{"compound": "Mo3W2Ta2(110)", "space_group": "C2/m", "system": "d_slab = 13.1 Å", "method": "LDA", "density of states within about 0.2 eV of the Fermi energy [states/eV per atom]": 0.707}
{"compound": "Sn2Nb(010)", "space_group": "Fddd", "system": "d_slab = 9.9 Å", "method": "GGA-PBE", "density of states within about 0.2 eV of the Fermi energy [states/eV per atom]": 0.685}
{"compound": "beta-Sn(110)", "space_group": "I4_1/amd", "system": "d_slab = 6.2 Å", "method": "GGA-PBE", "density of states within about 0.2 eV of the Fermi energy [states/eV per atom]": 0.943}
{"compound": "Mo6W", "space_group": "C2/m", "method": "GGA-PBE", "density of states within about 0.2 eV of the Fermi energy [states/eV per atom]": 0.618}
{"compound": "D03 Fe3Si(110)", "system": "d_slab = 3.9 Å", "method": "LDA", "density of states within about 0.2 eV of the Fermi energy [states/eV per atom]": 1.189, "spin polarization near the Fermi level [%]": -32.17, "maximum site-projected spin moment [μB]": 2.516}
{"compound": "Ni2Cu3", "space_group": "C2/m", "system": "(001) surface, 12.0 Å film", "method": "GGA-PBE", "remark": "doubtful", "density of states within about 0.2 eV of the Fermi energy [states/eV per atom]": 0.940}
{"compound": "Zr3Si2", "system": "slab model of the (100) surface, roughly 11 angstroms thick", "method": "WC", "density of states within about 0.2 eV of the Fermi energy [states/eV per atom]": 0.993}
{"compound": "TiSi2-type TiGe2(010)", "system": "d_slab = 4.3 Å", "method": "GGA-PBE", "density of states within about 0.2 eV of the Fermi energy [states/eV per atom]": 0.731}
{"compound": "HfNi2Si2", "space_group": "I4/mmm", "system": "(100) surface, 3.7 Å film", "method": "r²SCAN", "density of states within about 0.2 eV of the Fermi energy [states/eV per atom]": 0.520}
{"compound": "Fe6LiGe4(0001)", "space_group": "R-3m", "system": "d_slab = 19.2 Å", "method": "GGA-PBEsol", "remark": "doubtful", "density of states within about 0.2 eV of the Fermi energy [states/eV per atom]": 0.816, "spin polarization near the Fermi level [%]": -37.23}
{"compound": "WGeSi(001)", "space_group": "Cmcm", "system": "d_slab = 4.6 Å", "method": "GGA-PBE", "density of states within about 0.2 eV of the Fermi energy [states/eV per atom]": 0.787}
{"compound": "NiTiSi2", "system": "slab model of the (100) surface, with a thickness of about 8 Å, orientation given in the ordered crystal's own axes", "method": "GGA-PBEsol", "density of states within about 0.2 eV of the Fermi energy [states/eV per atom]": 0.454}
{"compound": "rock-salt LaAs", "space_group": "Fm-3m", "method": "WC", "remark": "doubtful", "density of states within about 0.2 eV of the Fermi energy [states/eV per atom]": 0.113}
{"compound": "Al4Cd(10-11)", "space_group": "R-3m", "system": "d_slab = 5.0 Å", "method": "GGA-PBE", "density of states within about 0.2 eV of the Fermi energy [states/eV per atom]": 0.316}
{"compound": "Zn2Cu5(11-20)", "space_group": "R-3m", "system": "d_slab = 3.9 Å", "method": "GGA-PBEsol", "density of states within about 0.2 eV of the Fermi energy [states/eV per atom]": 0.328}
{"compound": "NiTiZrSi3(010)", "space_group": "Amm2", "system": "d_slab = 3.7 Å", "method": "GGA-PBEsol", "density of states within about 0.2 eV of the Fermi energy [states/eV per atom]": 1.108}
{"compound": "AgAuCuSn", "space_group": "P3m1", "system": "(11-20) surface, 8.4 Å film", "method": "GGA-PBEsol", "remark": "doubtful: the k-mesh, or the interpolation on it, may be too coarse", "density of states within about 0.2 eV of the Fermi energy [states/eV per atom]": 0.327}
{"compound": "delafossite CoPdO2(11-20)", "system": "d_slab = 8.6 Å", "method": "GGA-PBEsol", "density of states within about 0.2 eV of the Fermi energy [states/eV per atom]": 0.622}
{"compound": "Ni2CuAl", "space_group": "Pmm2", "system": "(110) surface, 4.2 Å film", "method": "GGA-PBE", "density of states within about 0.2 eV of the Fermi energy [states/eV per atom]": 0.713}
{"compound": "ZnZrHf", "system": "slab model of the (110) surface, thickness ~9 Å, Mg replacing the outermost Zn atoms", "method": "LDA", "density of states within about 0.2 eV of the Fermi energy [states/eV per atom]": 1.041}
{"compound": "Co2SrP2(101)", "space_group": "I4/mmm", "system": "d_slab = 10.6 Å", "method": "r²SCAN", "density of states within about 0.2 eV of the Fermi energy [states/eV per atom]": 0.543, "spin polarization near the Fermi level [%]": -13.21, "maximum site-projected spin moment [μB]": 0.229}
{"compound": "KHg2", "system": "(110) film, about 9 Å thick, with Ag for the outermost Hg", "method": "WC", "remark": "doubtful", "density of states within about 0.2 eV of the Fermi energy [states/eV per atom]": 0.413}
{"compound": "AlSc2", "space_group": "P6_3/mmc", "method": "LDA", "density of states within about 0.2 eV of the Fermi energy [states/eV per atom]": 1.266}
{"compound": "cubic TaC(001)", "system": "d_slab = 9.0 Å", "method": "GGA-PBE", "density of states within about 0.2 eV of the Fermi energy [states/eV per atom]": 0.315}